Simulation summary

| crystal | space group | system | method | remark | result |
|---|---|---|---|---|---|
| Fe2Se3O9 | P6_3/m, No. 176 | neutral Fe vacancy, 28-atom supercell, referenced to the pure elements | WC | not the ground state; doubtful: it includes the strain energy of another functional's geometry | E_f 4.08 eV |
| TiSnSSe3 | Pm, No. 6 | two-dimensional crystal, 1L nanosheet | PET-OMAD-S (machine-learned potential) | doubtful: it includes the strain energy of another functional's geometry | heat of formation -0.71 eV per atom |
| AlPN2 | C2/m, No. 12 | two-dimensional crystal, layer count 2 | PBE0@PBE | - | ionization potential 6.68 eV |
| AlSb | - | neutral Al vacancy in a sheet, 36-atom cell, Al-rich | PET-OMAD-S (machine-learned potential) | - | E_f 0.14 eV |
| CdSiCl6 | R3, No. 146 | - | HSE06 | - | calculated lowest direct bandgap 5.117 eV |
| Mn2GaAl | Pmmm | (110) surface, 8.7 Å film | r2SCAN | - | net spin moment 1.56 Bohr magnetons per atom |
| Ge3C | P-6m2, No. 187 | neutral C vacancy, Ge-rich environment, 32 atoms per supercell | LAK | doubtful: it includes the strain energy of another functional's geometry | E_f 2.94 eV |
| YCoGa5 | P4/mmm | Ca substituting for Y, 1 in 4 | PBE | - | substitutional energy 0.96 eV |
| TiVO4 | Pmc2_1, No. 26 | - | PBEsol | - | net spin moment 0.16 Bohr magnetons per atom |
| RuCu2Al6 | P-3m1, No. 164 | - | WC | - | density of states N(E) averaged over approximately E_F ± 0.4 eV 0.389 states/eV per atom |
| Ga2Al3Sb5 | Cm | Ge substituting for Ga (site 1 of 2), 1 in 6 | r2SCAN | - | lattice constant a 7.586 Å; lattice parameter b 4.378 Å; lattice parameter c 17.96 Å; mean dopant–neighbour distance over the 4 closest atoms 2.729 Å; relative change in volume per atom 0.860 % |
| LuZr | Cm | - | PBEsol | - | density of states N(E) averaged over approximately E_F ± 0.2 eV 1.208 states/eV per atom |
| IrNiSi2 | Pmn2_1, No. 31 | (100) slab, 3.5 Å thin film | LDA | - | density of states N(E) averaged over approximately E_F ± 0.2 eV 0.715 states/eV per atom |
| AgCuS (silver copper sulfide) | Cmcm, No. 63 | (100) slab, 7.8 Å thin film | PBEsol | - | ionization potential 5.55 eV |
| Ti3Ta2NbC6 | C2/m, No. 12 | - | PBE | - | heat of formation -0.81 eV per atom |
| TlTaS3 | Pnma, No. 62 | (010) slab, 7.1 Å thin film | LAK | doubtful: it includes the strain energy of another functional's geometry | surface energy γ 0.16 J/m2 |